First-principles data

| crystal | system | functional | remark | length of the shortest O-H···O H-bond, measured from the surface H atom to the acceptor [Å] | largest Δr(C–O) upon adsorption [Å] |
|---|---|---|---|---|---|
| iPrOH adsorbed on α-cristobalite SiO2(101) with 2.4 OSiMe3 and 2.4 OH per nm² | coverage 0.61 per nm², intact | r2SCAN+rVV10 | one of several forms of this termination | 1.71 | 0.010 |